1. (101) surface of α-cristobalite SiO₂ with 4.9 Q³ silanols/nm², band of the skeletal bend at Zr bonded to three Cl and two O (mixed with the torsion of OH bonded to Si; Hf-O stretch of OH bonded to Hf and Zr; one mode per cell) at the reacting site after the step Hf-O-H* + ZrCl4 → Hf-O-ZrCl3* + HCl (earlier: HfCl4 binds at O-H and loses Cl as HCl, then H2O replaces the grafted group's Cl with OH, releasing HCl (three times)), 1.6 nm² cell: r2SCAN+rVV10 (remark: such values missed their lab check in r2SCAN+rVV10; the product may have lower forms) harm. freq. 534 1/cm
2. near-interface Si dangling bond (back bonds: 2 Si, 1 O) in a HfO₂/SiO₂/Si(001) stack, 0.6 Å into the Si from interface 1, the upper (001) face of Si against SiO2, total charge 0, reaction: Si-H + HF → Si-F + H2: r2SCAN+rVV10 (remark: one path at one site in one model; not checked against measurements) forward activation energy 0.77 eV, back-reaction barrier, Eb,rev 2.70 eV, energy change of the reaction (products minus reactants) -1.93 eV
3. the gas-phase dissociation Se(NH2) → Se + NH2: PBE0-D3(BJ)//ωB97X-D3(BJ) (remark: not checked against measurements) bond dissociation energy (BDE) at 0 K 2.80 eV
4. amorphous phase of InGaZnO₄ (3 K/ps quench), O atom (bonded to 1 Ga and 2 Zn at 1.82 to 1.96 Å), defect-free, quenched sample 7: HSE06 on r2SCAN geometries (remark: such values missed their lab check; a learned potential made the glass) ¹⁷O C_Q 5.42 MHz
5. α-Al₂O₃, arsenic interstitial defect: HSE06 minimum As–O interatomic distance in charge state +3 1.75 Å, minimum As–O interatomic distance in charge state +1 1.89 Å, minimum As–O interatomic distance in charge state -1 1.79 Å
6. tetragonal (P42/nmc) HfO₂:Ba with Ba at a cation-site fraction of 3.12% and compensating V_O at an O-site fraction of 1.56%, stress-free, one quasi-random Hf31BaO63 cell: r2SCAN+rVV10 (remark: the tetragonal cell is distorted, and is tetragonal only on average) average volume per cation 33.31 Å^3
7. α-GaN, pair made of gallium-site iron and the nitrogen vacancy, charge +2, spin 2, about Cs symmetry, nucleus: Ga with 4 N at 1.94 to 1.96 Å, 3.2 Å from the atom with the most spin, mean of 2 alike: PBEsol on HSE06 geometries (remark: the isotropic part lacks core polarization) Fermi contact term for ⁶⁹Ga 16.8 MHz, dipolar hyperfine coupling T(⁶⁹Ga) (A∥ = A_iso + 2T) 1.74 MHz
8. amorphous 5:1:6 indium-gallium-zinc oxide, defect-free: r2SCAN (remark: such values missed their lab check; a learned potential made the glass) ensemble average of the mean ¹⁷O C_Q magnitude over 4 quenched structures 2.90 MHz, minimum over 4 quenched structures of the average absolute quadrupolar coupling C_Q for ¹⁷O 2.65 MHz, site-averaged absolute NQCC (C_Q) of O-17, maximum among 4 quenched structures 3.05 MHz, scatter (1σ) of the mean size of the quadrupole coupling C_Q of ¹⁷O (over 4 quenched samples) 0.18 MHz, mean size of the quadrupole coupling C_Q of ⁶⁷Zn (mean over 4 quenched samples) 20.4 MHz, mean size of the quadrupole coupling C_Q of ⁶⁷Zn (lowest of 4 quenched samples) 20.1 MHz